Crystal  Case  Functional  Remark  Result
ferroelectric Pca21-phase Hf0.5Zr0.5O2 with uncompensated V_O (3.12% of O sites)  (001) film, -2% biaxial strain, Hf16Zr16O62 SQS cell, single domain, axis 1 = long axis, axis 3 ∥ P (fluorite reference)  r2SCAN  not checked against measurements  elastic constant C11 437 GPa; elastic constant C22 396 GPa; elastic constant C33 394 GPa; elastic constant C23 142 GPa; elastic constant C13 134 GPa; elastic constant C12 194 GPa
La,P-codoped polar orthorhombic HfO2 (Pca2₁) with 6.25% La and 6.25% P on the cation sites  zero external stress, one Hf28La2P2O64 SQS supercell, one domain, index 1 for the long axis and 3 for the polar axis, pointing along P relative to fluorite  r2SCAN  not checked against measurements  elastic constant C11 206 GPa; elastic constant C22 311 GPa; elastic constant C33 325 GPa; elastic constant C23 116 GPa; elastic constant C13 80 GPa; elastic constant C12 92 GPa
Pca2₁ Hf0.5Zr0.5O2 with 6.25% Ag on cation sites, compensated by vacancies on 4.69% of O sites  zero external stress, one Hf15Zr15Ag2O61 SQS supercell, one domain, index 1 for the long axis and 3 for the polar axis, pointing along P relative to fluorite  r²SCAN+rVV10  not checked against measurements  elastic constant C11 303 GPa; elastic constant C22 366 GPa; elastic constant C33 382 GPa; elastic constant C23 131 GPa; elastic constant C13 113 GPa; elastic constant C12 137 GPa
Hf0.5Zr0.5O2 in the polar orthorhombic (Pca2₁) phase with anion-site N (3.12%) and compensating vacancies on 1.56% of the O sites  (001) film, -2% biaxial strain, Hf16Zr16O61N2 SQS cell, single domain, axis 1 = long axis, axis 3 ∥ P (fluorite reference)  LDA  not checked against measurements  elastic constant C11 465 GPa; elastic constant C22 411 GPa; elastic constant C33 438 GPa; elastic constant C23 162 GPa; elastic constant C13 157 GPa; elastic constant C12 216 GPa
wurtzite AlN co-doped with Be (4.17% of cation sites) and Ti (4.17% of cation sites)  σ = 0, monodomain, single SQS configuration, Al44Be2Ti2N48  LDA  not checked against measurements  elastic constant C11 384 GPa; elastic constant C12 144 GPa; elastic constant C13 118 GPa; elastic constant C33 347 GPa; elastic constant C44 113 GPa
wurtzite ZnO with Ca on 25% of the cation sites  (0001) film at +3% biaxial strain, one quasi-random Zn36Ca12O48 cell, single domain  r²SCAN+rVV10  not checked against measurements  elastic constant C11 169 GPa; elastic constant C12 109 GPa; elastic constant C13 94 GPa; elastic constant C33 116 GPa; elastic constant C44 45 GPa
polar orthorhombic (Pca2_1) Hf0.5Zr0.5O2, Al on 6.25% of cation sites, Ti on 3.12% of cation sites, compensating O vacancies on 1.56% of O sites  zero external stress, one Zr15Hf14Al2TiO63 SQS supercell, one domain, index 1 for the long axis and 3 for the polar axis, pointing along P relative to fluorite  r2SCAN  not checked against measurements  elastic constant C11 281 GPa; elastic constant C22 387 GPa; elastic constant C33 390 GPa; elastic constant C23 131 GPa; elastic constant C13 83 GPa; elastic constant C12 116 GPa